hafnium(IV) sulfide, isolated sheet by DFT-PBEsol -> lowest q = 0 optical phonon frequency ν_opt (minus sign if imaginary) 155.9 cm-1
tungsten digermanide (space group I4/mmm) by DFT-PBE -> lowest q = 0 optical phonon frequency ν_opt (minus sign if imaginary) 162.1 cm-1
chalcopyrite silver aluminium diselenide by DFT-PBE -> lowest q = 0 optical phonon frequency ν_opt (minus sign if imaginary) 29.04 cm-1
alpha-gallium mononitride by DFT-PBE -> lowest q = 0 optical phonon frequency ν_opt (minus sign if imaginary) 136.3 cm-1, average high-frequency dielectric constant 6.061, directionally averaged long-wavelength refractive index 2.462; vs experimental value: electronic permittivity 5.47, refractive index 2.33 (wurtzite, visible range)
gadolinium orthogallate (space group R3c) by MACE-MPA-0 (machine-learned potential) -> lowest q = 0 optical phonon frequency ν_opt (minus sign if imaginary) 103.8 cm-1
B3P2Sb (space group P3m1) by DFT-PBE -> lowest q = 0 optical phonon frequency ν_opt (minus sign if imaginary) 124.7 cm-1
4H-zinc monosulfide (space group P6_3mc) by r²SCAN+D4 -> lowest q = 0 optical phonon frequency ν_opt (minus sign if imaginary) 56.57 cm-1, average high-frequency dielectric constant 5.413; vs experimental value: ZnS (phase not stated): electronic permittivity 5.2 (optical dielectric constant)
NbW3Se8 (space group Pmm2) by GFN1-xTB (tight binding) -> lowest q = 0 optical phonon frequency ν_opt (minus sign if imaginary) 20.53 cm-1
MgSnN2 (space group R3m), +1% biaxial strain in the (11-20) plane by DFT-PBEsol -> lowest q = 0 optical phonon frequency ν_opt (minus sign if imaginary) 119.7 cm-1
zirconium(IV) selenide (space group P-3m1) by PBE+D3(BJ) -> lowest q = 0 optical phonon frequency ν_opt (minus sign if imaginary) 108.4 cm-1
BST 50/50 (space group P4mm), uniaxial [100] strain of +1.2% by PET-OMAD-S (machine-learned potential) -> lowest q = 0 optical phonon frequency ν_opt (minus sign if imaginary) -162.6 cm-1
zinc silicon diarsenide (space group I-42d), using the CdSiAs2 cell parameters by DFT-PBEsol -> lowest q = 0 optical phonon frequency ν_opt (minus sign if imaginary) 79.12 cm-1
Cs2NaF3 (space group P-3m1) by DFT-PBEsol -> lowest q = 0 optical phonon frequency ν_opt (minus sign if imaginary) 44.48 cm-1, average high-frequency dielectric constant 2.376
2H-carborundum, [0001]–[1-100] shear strain: +3.38% by DFT-PBEsol -> lowest q = 0 optical phonon frequency ν_opt (minus sign if imaginary) 253.2 cm-1, average high-frequency dielectric constant 7.146, directionally averaged long-wavelength refractive index 2.673; vs experimental value: unstrained SiC (2H, P63mc): electronic permittivity 6.51 (in the basal plane), refractive index 2.6686 (at 500 nm)
Cd4Te3Se (space group P-43m) by Stillinger-Weber (force field) -> lowest q = 0 optical phonon frequency ν_opt (minus sign if imaginary) 76.59 cm-1
TaSi5C5Sn (space group Cm) by MACE-MPA-0 (machine-learned potential) -> lowest q = 0 optical phonon frequency ν_opt (minus sign if imaginary) 35.62 cm-1
wurtzite indium monoantimonide by DFT-PBEsol -> lowest q = 0 optical phonon frequency ν_opt (minus sign if imaginary) 26.95 cm-1
chalcopyrite CuGaSe2 (space group I-42d) by PET-OMat-S (machine-learned potential) -> lowest q = 0 optical phonon frequency ν_opt (minus sign if imaginary) 59.53 cm-1
ZrPtGe (space group F-43m) by PET-OMat-S+D3(BJ) (machine-learned potential) -> lowest q = 0 optical phonon frequency ν_opt (minus sign if imaginary) 177.5 cm-1
InGaSb2 (space group P3m1) by SevenNet-l3i5+D3(BJ) (machine-learned potential) -> lowest q = 0 optical phonon frequency ν_opt (minus sign if imaginary) 33.56 cm-1
In2S3 (space group Cc) by DFT (r2SCAN) -> lowest q = 0 optical phonon frequency ν_opt (minus sign if imaginary) 35.59 cm-1
Ge3Sn (space group P-4m2) by DFT-PBEsol -> lowest q = 0 optical phonon frequency ν_opt (minus sign if imaginary) 45.24 cm-1
PbCaSn2O6 (space group P4/mmm) by SevenNet-0 (machine-learned potential) -> lowest q = 0 optical phonon frequency ν_opt (minus sign if imaginary) -118.6 cm-1
indium(II) sulfide (space group P6_3/mmc) by SevenNet-0+D3(BJ) (machine-learned potential) -> lowest q = 0 optical phonon frequency ν_opt (minus sign if imaginary) 20.16 cm-1
Cd2SeS (space group P-4m2), under biaxial strain of +1.5% in the (001) plane by Stillinger-Weber (force field) -> lowest q = 0 optical phonon frequency ν_opt (minus sign if imaginary) 117.0 cm-1
Nb5O12 (space group C2) by MACE-MPA-0 (machine-learned potential) (remark: doubtful: it relaxed to a cell whose proportions differ from the given one's by over 8%) -> lowest q = 0 optical phonon frequency ν_opt (minus sign if imaginary) 59.32 cm-1
InGaAlSb3 (space group P3m1), +3.6% uniaxial strain along [11-20] by DFT-PBEsol -> lowest q = 0 optical phonon frequency ν_opt (minus sign if imaginary) 32.13 cm-1
antifluorite dirubidium sulfide, -3% biaxial strain in (001), no Poisson relaxation by DFT (r2SCAN) -> lowest q = 0 optical phonon frequency ν_opt (minus sign if imaginary) 85.71 cm-1
B2 ScAl (space group Pm-3m), under biaxial strain of -1.5% in the (001) plane by DFT (r2SCAN) (remark: doubtful: differences from other cells or methods may come from unequal k-meshes, smearings or other settings) -> lowest q = 0 optical phonon frequency ν_opt (minus sign if imaginary) 292.3 cm-1
Ga8Se7S (space group Cm) by MACE-MPA-0+D3(BJ) (machine-learned potential) -> lowest q = 0 optical phonon frequency ν_opt (minus sign if imaginary) 21.60 cm-1
ZnAl4 (space group R-3m) by PET-OMat-S (machine-learned potential) -> lowest q = 0 optical phonon frequency ν_opt (minus sign if imaginary) 68.45 cm-1
Ga4P3As (space group P-4m2), on the lattice of In4P3As by SevenNet-l3i5 (machine-learned potential) -> lowest q = 0 optical phonon frequency ν_opt (minus sign if imaginary) 73.85 cm-1